DFT results

Compound, System, Method, Remark, "Cu 2p3/2 BE (vs. EF, one-point calibration to experiment) [eV]", ΔBE(Cu 2p3/2) vs. the substrate peak [eV]
Cu(111) (clean surface), "surface Cu atom (bonded to H and 9 Cu; level with the adsorbate-free surface's top heavy atom; one of 3 alike) beside reacted SiH3(NiPr2) (split into C6H16NSi (on Cu) and H (on Cu)), θ = 1.14 nm⁻²", RPBE ΔSCF on r²SCAN+rVV10 geometries, "its lab check passed, but had no case like this; other products may be lower", 932.71, -0.10